Computed values

With LAK on r²SCAN geometries, we obtain for an O atom (bonded to 1 In, 1 Ga and 2 Zn at 1.90 to 2.30 Å) in amorphous InGaZnO4 (cooled at 3 K/ps) (defect-free, quenched sample 3) (remark: such values missed their lab check; a learned potential made the glass) a ¹⁷O C_Q of -3.08 MHz.